Within RPBE//rev-vdW-DF2, cleavage of chlorine from surface-bound SiCl2I, with SiClI and Cl both staying adsorbed, on NiSi2(111) terminated by silicon is found to have an E_TS − E_IS, with the adsorbed reactant as initial state of 1.00 eV.